Simulation summary

Task: estimate the DFT-r2SCAN result for K₃Cs₃H₄F₂ (C2) (remark: doubtful: the cell and its end members may not have kept one structure).
Answer: enthalpy of mixing ΔH_mix from the Immm end members K₃H₂F and Cs₃H₂F 23.17 meV atom⁻¹